When HfSi by thermal ALD from Hf(N(CH₃)₂)4 (first pulse) and SiH₃CH₃ (second pulse) on the Si-terminated HfSi(210) surface (axes b < c < a) (doses: 10 Pa for 2 s then 100 Pa for 10 s, with 5 s purges) is calculated with a mean-field microkinetic model on optB88-vdW//rev-vdW-DF2 (worse than guessing on published processes) (remark: this model missed its lab check; growth from the precursor alone may be false; the model has no sink for the precursor's carbon, so any that stays limits growth; saturation is unsure, as dense layers rebuild the surface; no growth of HfSi, with solid C favoured; that may be false, as this functional puts deposition too far uphill; the precursor alone deposits more if its residues can form a compound), the net Hf atom uptake per ALD cycle at 400 °C is 0.00 atoms/nm² and the net Si atom uptake per ALD cycle at 400 °C is 0.00 atoms/nm².